wurtzite ZnO (space group P63mc), -0.5% uniaxial strain along [0001] | Tersoff (force field) | energy relative to the unstrained cell 0.136 meV/atom | uniaxial stress, positive in tension -0.735 GPa